Relaxed structures from a DFT study of Sb substituting for Si at the metastable form of the coincidence interface of Si-terminated NiSi2(111) with N-terminated TiN(111)

They can include metastable forms and reference structures, such as a clean host or a free molecule. Learned potentials proposed many of the starting structures, and made any amorphous part.

A slab (N48Ni36SbSi71Ti36), relaxed in r2SCAN with the first 45 atoms held:
192
Lattice="9.52 3.2978 0 -7.616 6.5957 0 0 0 37.06" pbc="T T F"
Ti 0.23 1.734 12.432
Ti 2.212 3.739 12.417
Ti -0.53 4.455 12.404
Ti -3.425 4.989 12.533
Ti -6.394 5.539 12.548
Ti -2.58 2.3 12.554
Ti 7.956 2.834 12.62
Ti 5.018 3.283 12.619
Ti 4.136 5.991 12.556
Ti 1.374 6.605 12.563
Ti -1.523 7.114 12.591
Ti -4.482 7.619 12.559
N 1.815 2.122 13.595
N -0.968 2.896 13.588
N 1.079 4.915 13.586
N 6.617 3.94 13.657
N -1.768 5.422 13.721
N 0.097 7.712 13.653
N -2.883 8.163 13.653
N 0.018 0.171 13.757
N -3.869 3.402 13.806
N 3.673 4.339 13.753
N -4.79 5.954 13.805
N 2.978 7.175 13.816
Si -5.063 4.414 14.689
Si 0.92 1.249 14.901
Si -1.271 4.122 14.89
Si 2.285 4.577 14.89
Si 6.45 4.294 15.331
Si 0.495 7.688 15.328
Si -3.096 7.839 15.33
Ni -3.22 3.271 15.869
Ni -4.995 6.576 15.873
Ni 2.54 6.683 15.871
Ni 0.652 3.313 16.087
Ni 8.339 3.252 16.106
Ni 4.474 3.402 16.109
Ni -1.339 6.583 16.13
Si -1.232 2.18 16.622
Si 2.574 2.246 16.631
Si 0.606 5.511 16.635
Si 6.363 2.216 16.683
Si -3.17 5.428 16.709
Si 4.391 5.565 16.71
Si 2.633 8.836 16.715
N 0.004 0.007 6.516
N 4.776 1.659 6.526
N 1.918 2.204 6.501
N -0.951 2.757 6.5
N -3.806 3.308 6.519
N 6.666 3.854 6.528
N 3.822 4.407 6.516
N 0.964 4.966 6.5
N -1.897 5.514 6.512
N -4.75 6.053 6.518
N 2.866 7.162 6.52
N 0.007 7.715 6.527
Ti 1.592 0.561 7.322
Ti -1.262 1.108 7.331
Ti 3.501 2.761 7.33
Ti 0.643 3.31 7.298
Ti -2.212 3.861 7.318
Ti -5.069 4.409 7.335
Ti 5.408 4.957 7.342
Ti 2.549 5.506 7.322
Ti -0.311 6.059 7.326
Ti -3.167 6.612 7.337
Ti 1.593 8.252 7.342
Ti 6.355 2.21 7.362
N 0.315 1.654 8.839
N 2.24 3.852 8.838
N -0.624 4.42 8.835
N -2.549 2.211 8.867
N 7.933 2.769 8.886
N 5.084 3.298 8.885
N -3.481 4.96 8.879
N -6.343 5.509 8.883
N 4.133 6.053 8.883
N 1.289 6.622 8.866
N -1.567 7.162 8.881
N -4.426 7.69 8.865
Ti 0.003 0.01 10.014
Ti 1.914 2.192 9.978
Ti -0.959 2.765 9.973
Ti -3.813 3.312 10.035
Ti 3.82 4.407 10.013
Ti 0.976 4.97 9.973
Ti -1.896 5.514 9.998
Ti -4.752 6.046 10.036
Ti 2.873 7.166 10.043
Ti 6.653 3.863 10.066
Ti 0.024 7.722 10.061
Ti -2.845 8.24 10.06
N 1.581 0.55 11.249
N 0.642 3.308 11.178
N -2.216 3.877 11.238
N 2.562 5.499 11.249
N 6.355 2.213 11.346
N 3.509 2.708 11.268
N -5.07 4.408 11.297
N 8.212 4.427 11.269
N 5.385 4.946 11.3
N -0.27 6.092 11.259
N -3.146 6.6 11.29
N 1.592 8.277 11.3
Si -3.193 3.297 18.177
Si -5.03 6.58 18.18
Si 2.566 6.652 18.181
Si 0.656 3.315 18.301
Si 8.322 3.322 18.314
Si 4.428 3.359 18.317
Si -1.274 6.565 18.33
Ni -1.288 2.231 19.03
Ni 2.566 2.166 19.03
Ni 6.362 2.22 19.015
Ni 0.689 5.544 19.029
Ni -3.177 5.463 19.076
Ni 4.435 5.551 19.085
Ni 2.595 8.818 19.085
Si 0.642 1.128 19.801
Si -1.233 4.419 19.791
Si 2.55 4.395 19.787
Si 6.349 4.424 19.796
Si -3.151 7.683 19.795
Si 0.665 7.726 19.801
Si -5.066 4.417 19.856
Si -1.256 2.224 21.363
Si 2.566 2.192 21.361
Si 6.362 2.217 21.358
Si -3.168 5.49 21.38
Si 0.67 5.526 21.356
Si 4.455 5.532 21.389
Si 2.562 8.816 21.391
Ni 0.645 1.13 22.146
Ni -1.227 4.431 22.119
Ni 2.556 4.39 22.114
Ni 6.366 4.417 22.13
Ni -3.144 7.686 22.122
Ni 0.641 7.72 22.137
Ni -5.078 4.424 22.188
Si -3.146 3.331 22.885
Si 0.651 3.321 22.938
Si 4.465 3.292 22.885
Si 8.269 3.315 22.921
Si -5.06 6.627 22.942
Si -1.248 6.614 22.945
Si 2.538 6.598 22.904
Si 0.658 1.126 24.512
Si -5.079 4.437 24.5
Si -1.23 4.433 24.481
Si 2.555 4.386 24.467
Si 6.391 4.415 24.471
Si -3.148 7.701 24.474
Si 0.643 7.703 24.49
Ni 4.483 3.291 25.166
Ni 8.284 3.3 25.234
Ni -3.147 3.353 25.159
Ni 2.529 6.581 25.195
Ni 0.66 3.322 25.266
Ni -5.054 6.639 25.262
Ni -1.255 6.613 25.27
Si 4.476 5.506 25.908
Si -1.268 2.223 25.984
Si 2.573 8.788 26.024
Si 2.575 2.24 26.066
Si 6.381 2.224 26.062
Si -3.175 5.535 26.089
Si 0.639 5.497 26.104
Si 4.502 3.308 27.545
Si -3.186 3.39 27.526
Si 2.551 6.539 27.58
Si 8.37 3.305 27.684
Si -1.263 6.627 27.667
Si -5.121 6.71 27.744
Si 0.63 3.254 27.755
Ni 4.511 5.498 28.101
Ni -1.411 2.262 28.181
Ni 6.399 2.242 28.338
Ni 2.644 2.33 28.31
Ni 2.644 8.642 28.261
Ni -3.176 5.536 28.381
Ni 0.642 5.51 28.39
Ni 0.576 1.083 28.94
Si -1.276 4.404 29.129
Si -3.157 7.768 29.082
Si 2.628 4.481 29.168
Si 4.514 7.586 29.185
Si 0.648 7.702 29.159
Si 6.273 4.41 29.266
Si 1.971 9.322 30.378
Si 4.402 5.51 30.506
Sb -1.123 2.053 30.724

A slab (N48Ni36SbSi71Ti36), relaxed in r2SCAN with the first 45 atoms held:
192
Lattice="9.52 3.2978 0 -7.616 6.5957 0 0 0 37.06" pbc="T T F"
Ti 0.23 1.734 12.432
Ti 2.212 3.739 12.417
Ti -0.53 4.455 12.404
Ti -3.425 4.989 12.533
Ti -6.394 5.539 12.548
Ti -2.58 2.3 12.554
Ti 7.956 2.834 12.62
Ti 5.018 3.283 12.619
Ti 4.136 5.991 12.556
Ti 1.374 6.605 12.563
Ti -1.523 7.114 12.591
Ti -4.482 7.619 12.559
N 1.815 2.122 13.595
N -0.968 2.896 13.588
N 1.079 4.915 13.586
N 6.617 3.94 13.657
N -1.768 5.422 13.721
N 0.097 7.712 13.653
N -2.883 8.163 13.653
N 0.018 0.171 13.757
N -3.869 3.402 13.806
N 3.673 4.339 13.753
N -4.79 5.954 13.805
N 2.978 7.175 13.816
Si -5.063 4.414 14.689
Si 0.92 1.249 14.901
Si -1.271 4.122 14.89
Si 2.285 4.577 14.89
Si 6.45 4.294 15.331
Si 0.495 7.688 15.328
Si -3.096 7.839 15.33
Ni -3.22 3.271 15.869
Ni -4.995 6.576 15.873
Ni 2.54 6.683 15.871
Ni 0.652 3.313 16.087
Ni 8.339 3.252 16.106
Ni 4.474 3.402 16.109
Ni -1.339 6.583 16.13
Si -1.232 2.18 16.622
Si 2.574 2.246 16.631
Si 0.606 5.511 16.635
Si 6.363 2.216 16.683
Si -3.17 5.428 16.709
Si 4.391 5.565 16.71
Si 2.633 8.836 16.715
N 0.004 0.007 6.516
N 4.776 1.659 6.526
N 1.918 2.204 6.501
N -0.951 2.757 6.5
N -3.806 3.308 6.519
N 6.666 3.854 6.528
N 3.822 4.407 6.516
N 0.964 4.966 6.5
N -1.897 5.514 6.512
N -4.75 6.053 6.518
N 2.866 7.162 6.52
N 0.007 7.715 6.527
Ti 1.592 0.561 7.322
Ti -1.262 1.108 7.331
Ti 3.501 2.761 7.33
Ti 0.643 3.31 7.297
Ti -2.212 3.861 7.318
Ti -5.069 4.409 7.335
Ti 5.408 4.957 7.342
Ti 2.549 5.506 7.322
Ti -0.311 6.06 7.326
Ti -3.167 6.612 7.337
Ti 1.592 8.252 7.342
Ti 6.355 2.21 7.362
N 0.315 1.654 8.839
N 2.24 3.852 8.838
N -0.625 4.42 8.835
N -2.549 2.211 8.867
N 7.933 2.769 8.886
N 5.084 3.298 8.885
N -3.481 4.96 8.879
N -6.343 5.509 8.883
N 4.133 6.053 8.883
N 1.289 6.622 8.866
N -1.567 7.162 8.881
N -4.426 7.69 8.865
Ti 0.003 0.01 10.014
Ti 1.914 2.192 9.978
Ti -0.959 2.765 9.973
Ti -3.813 3.312 10.035
Ti 3.82 4.407 10.013
Ti 0.976 4.97 9.973
Ti -1.896 5.514 9.998
Ti -4.751 6.046 10.035
Ti 2.873 7.166 10.043
Ti 6.653 3.863 10.066
Ti 0.024 7.722 10.061
Ti -2.845 8.24 10.06
N 1.581 0.55 11.249
N 0.642 3.308 11.178
N -2.216 3.877 11.239
N 2.562 5.499 11.249
N 6.355 2.213 11.346
N 3.509 2.708 11.268
N -5.07 4.408 11.297
N 8.212 4.427 11.269
N 5.385 4.946 11.3
N -0.27 6.092 11.258
N -3.146 6.6 11.29
N 1.592 8.277 11.3
Si -3.194 3.297 18.177
Si -5.031 6.576 18.181
Si 2.564 6.648 18.179
Si 0.656 3.309 18.301
Si 8.322 3.316 18.314
Si 4.427 3.357 18.317
Si -1.275 6.561 18.331
Ni -1.291 2.226 19.028
Ni 2.568 2.161 19.031
Ni 6.361 2.217 19.012
Ni 0.687 5.54 19.03
Ni -3.18 5.465 19.081
Ni 4.433 5.55 19.082
Ni 2.595 8.809 19.087
Si 0.641 1.122 19.795
Si -1.237 4.415 19.79
Si 2.551 4.391 19.785
Si 6.345 4.42 19.797
Si -3.148 7.683 19.804
Si 0.661 7.723 19.803
Si -5.065 4.413 19.863
Si -1.261 2.214 21.359
Si 2.57 2.179 21.36
Si 6.362 2.217 21.355
Si -3.167 5.489 21.386
Si 0.669 5.522 21.355
Si 4.453 5.526 21.387
Si 2.565 8.801 21.392
Ni 0.643 1.113 22.132
Ni -1.229 4.422 22.116
Ni 2.557 4.376 22.109
Ni 6.358 4.413 22.131
Ni -3.133 7.688 22.138
Ni 0.635 7.719 22.142
Ni -5.07 4.415 22.202
Si -3.14 3.321 22.904
Si 0.648 3.305 22.911
Si 4.466 3.293 22.908
Si 8.261 3.317 22.928
Si -5.055 6.625 22.938
Si 2.534 6.587 22.89
Si -1.244 6.602 22.957
Si 0.652 1.104 24.49
Si -5.073 4.43 24.512
Si -1.245 4.417 24.47
Si 2.553 4.374 24.454
Si 6.375 4.412 24.473
Si -3.127 7.701 24.493
Si 0.629 7.714 24.492
Ni -3.141 3.337 25.193
Ni 0.646 3.294 25.225
Ni 4.48 3.303 25.212
Ni 8.268 3.318 25.249
Ni -5.041 6.644 25.248
Ni 2.512 6.569 25.168
Ni -1.242 6.589 25.299
Si 4.452 5.523 25.929
Si -1.29 2.207 26.046
Si 2.568 8.787 25.966
Si 2.587 2.225 26.08
Si 6.386 2.215 26.079
Si -3.178 5.527 26.108
Si 0.645 5.477 26.097
Si 0.601 3.19 27.521
Si 2.477 6.52 27.549
Si 4.511 3.342 27.594
Si -3.188 3.364 27.565
Si 8.346 3.333 27.74
Si -1.263 6.582 27.704
Si -5.115 6.724 27.73
Ni 4.435 5.578 28.124
Ni 2.612 8.646 28.151
Ni -1.403 2.27 28.307
Ni 2.65 2.372 28.358
Ni 0.64 5.402 28.416
Ni -3.214 5.536 28.407
Ni -1.219 8.806 28.352
Ni 0.641 1.089 28.877
Si -1.347 4.414 29.129
Si 0.694 7.683 29.138
Si -3.148 7.76 29.091
Si 6.259 4.45 29.156
Si 2.689 4.522 29.292
Si 4.489 7.65 29.309
Si 0.674 3.088 29.997
Si 4.521 5.508 30.553
Sb 2.482 9.01 30.66
